Simulation summary

When the reaction Mo(NH2)* → Mo(NH)* + H* on Mo/N-terminated β-Mo2N(001) is calculated with rev-vdW-DF2 (remark: this method puts whole depositions too far uphill; the program warned about an electronic state), the reaction energy (each species adsorbed separately) is 0.09 eV.
When the reaction Al(CH3CH(CH2)CH3)Br2* → Al(CH3CH(CH2)CH3)Br* + Br* on Al-terminated Al3Ta(110) is calculated with rev-vdW-DF2, the Al-Br distance in the transition state (breaking bond) is 3.38 Å, the magnitude of the transition state's imaginary frequency (rigid slab) is 33 cm-1, the net Bader charge on the adsorbate in the transition state is -1.05 e and the zero-point correction to the forward barrier is 0.00 eV.
When Cr on the Ga site (Cr_Ga) in cubic GaSb is calculated with hybrid DFT (HSE06) (remark: an unsure finite-size correction; spin-orbit coupling matters here, and is left out; less sure for a partly filled d or f shell; a charge may not be stable; this method missed its lab check), the transition level above valence band (-1/-2) is 0.84 eV and the transition level below conduction band (-1/-2) is 0.04 eV.
We ran DFT (r2SCAN) on an O atom (bonded to 3 Ga; 3.21 Å from the defect) at an O vacancy (charge 0; the missing O was bonded to 3 Ga; nearest metals Ga at 1.6 Å, Ga at 1.6 Å, Ga at 2.3 Å, Ga at 3.3 Å and Ga at 3.7 Å) in amorphous Ga-Zn oxide (Ga:Zn = 5:1) (remark: such values missed their lab check; a learned potential made the glass) and found that its quadrupole coupling C_Q of ¹⁷O is 4.40 MHz and its field-gradient asymmetry η is 0.28.
When trigonal Cu2Al3 (#164) (Cu-rich by 0.2 at.%) is calculated with PBEsol + transition-state theory with r2SCAN vibrations (remark: the same calculation in r2SCAN missed its lab check on diffusion in compounds; a lower path may exist), the Arrhenius activation energy at 300 °C of the net-transport (not tracer) diffusivity of Cu (along c) is 1.39 eV, the log10 of the net-transport (not tracer) diffusivity of Cu in cm²/s at 100 °C (along c) is -20.5, the log10 of the net-transport (not tracer) diffusivity of Cu in cm²/s at 300 °C (along c) is -13.8 and the log10 of the net-transport (not tracer) diffusivity of Cu in cm²/s at 400 °C (along c) is -12.0.
We ran r2SCAN+rVV10 on the etch step *AlBr2 + *Br → AlBr3(g) (the Al is an adatom, and takes Br from the terrace) on Br-covered Al(111) (0.9 Br atoms per nm² on the terrace) (lateral cell area of 1.10 nm²) (remark: not checked against measurements) and found that its activation barrier (from the start of the path) is 0.07 eV, its reverse barrier (from the adsorbed products) is 0.33 eV and its overall barrier (largest rise from any state to a later one, desorption included) is 1.36 eV.
When t-HfO2 (space group P42/nmc) with 6.25% Al on cation sites, 1.56% compensating V_O and 1.56% uncompensated V_O, each per O site (relaxed lattice parameters and positions (zero stress), one Hf30Al2O62 SQS, no configurational averaging) is calculated with DFT (PBEsol) (remark: not checked against measurements; the tetragonal cell is distorted, and is tetragonal only on average), the shortest edge of the pseudocubic cell is 5.042 Å, the middle edge of the pseudocubic cell is 5.045 Å and the longest edge of the pseudocubic cell is 5.147 Å.
We ran optB88-vdW//r2SCAN+rVV10 on the reaction MoCl5 → MoCl4* + Cl* at a full inhibitor layer of butyltrihydroxysilane (bound by Si(nBu)(OH)3 → SiC4H11O3* + ½ H2; 5.6 per nm²), less one molecule per cell, on bare TiN(100) surface (lateral cell area: 1.78 nm²) (remark: not checked against measurements; an unconfirmed saddle; the adsorbed precursor is ionized, so this holds only at about one per cell) and found that its activation barrier (from the adsorbed state) is 0.53 eV.
We ran ωB97X-D3(BJ) on gaseous Fe(C2H4)(CO)4⁺ (doublet, cation of: tetracarbonyl(ethylene)iron) and found that its lowest Hirshfeld spin population on one carbonyl ligand is 0.01 and its highest Hirshfeld spin population on one carbonyl ligand is 0.03.
We ran r2SCAN on PBEsol geometries on randomly placed P atoms on Si sites in TiSi2 (Fddd) (2.9 per 100 lattice sites, or 4% of the Si sites) and found that its density of states at the Fermi level is 0.33 states/(eV atom).
When the gas-phase dissociation Sn(allyl)2 → Sn(allyl) + allyl is calculated with r2SCAN-D4//ωB97X-D3(BJ) (remark: not checked against measurements), the bond dissociation energy at 0 K is 1.57 eV.
We ran r2SCAN+rVV10 on the reaction O-H* + MoO2Cl2 → O-MoO2Cl* + HCl at a full inhibitor layer of trimethoxy(propyl)silane (bound by Si(nPr)(OMe)3 + H* → SiC5H13O2* + CH4O; 1.6 per nm²), less one molecule per cell, on a-Ta2O5 with a surface OH coverage of 4.7 per nm² (lateral cell area: 1.27 nm²) (remark: not checked against measurements; one patch of a glass that a learned potential made; the slab has a lower form) and found that its reaction energy (from the separated reactants to the separated products) is -0.16 eV.